DFT results

the reaction Mo(PhEt)2(g) + 32/3 O3(g) → Mo(s) + 16 CO2(g) + 10 H2(g) (PhEt: ethylbenzene) was studied in CCSD(T) with measured sublimation enthalpies, where its reaction enthalpy at 298 K equals -83.45 eV. the reaction 1/2 [RhCl(PF3)2]2(g) → Rh(s) + 2 PF3(g) + Cl(g) was studied in ωB97M-V with measured sublimation enthalpies (remark: this method missed its lab check), where its reaction enthalpy at 298 K equals 2.84 eV.